Simulation summary

An Y–Nb defect pair (Y<sub>Zr</sub>–Nb<sub>Zr</sub>) in monoclinic ZrO<sub>2</sub> (charge +1, spin 1/2, about C1 symmetry, nucleus: Zr with 7 O at 2.07 to 2.19 Å, 2.19 Å from the atom with the most spin) was studied in HSE06 (remark: the isotropic part lacks core polarization), where its ⁹¹Zr anisotropic hyperfine coupling constant b (A∥ = a + 2b) equals 0.57 MHz.